the study of adsorption in HSE06 (starting from r2SCAN+rVV10's structures) gives the (010) surface plane of monoclinic Zn2SbN3 (space group Cc, monoclinic) a DFT-HSE06 adsorption energy of atomic sulfur of -0.05 eV.
the study of adsorption in HSE06 (starting from r2SCAN's structures) predicts that the (010) surface of In3GaN4 (space group Pmn21) has a DFT-HSE06 adsorption energy of atomic sulfur of -0.52 eV.